Simulation summary

According to r²SCAN+rVV10, a metal-ferroelectric-metal stack of (111)-oriented Pca2_1 HfO$_2$ and Si-terminated NiSi$_2$(111) at zero bias (6 cation planes thick, fluorite-type NiSi2 strained to fit the film, abrupt single-domain model, polarization counted from cubic fluorite, at the interface that the polarization points toward) (remark: not checked against measurements; the electrode is strained by up to 6.5%) has a d(outermost film cations–first electrode plane) of 2.46 Å, a buckling of the first electrode layer of 0.16 Å, an areal Bader charge density of the nearer half of the electrode of 0.40 e/nm², a mean Bader charge q$_{Bader}$ of the film's outermost O of -1.41 e and a height of the film's outermost O atom relative to its last cation plane of 0.97 Å.
At the transition-state theory on PBEsol level, a single adatom of Ru on the Cu(111) substrate capped with one pseudomorphic Ni layer (remark: not checked against measurements; the added element's arrangement is assumed) shows an adatom hop rate per path along the easy diffusion direction at 25 °C of 4.1e+10 s⁻¹ and an adatom hop rate per path along the easy diffusion direction at 100 °C of 9.6e+10 s⁻¹.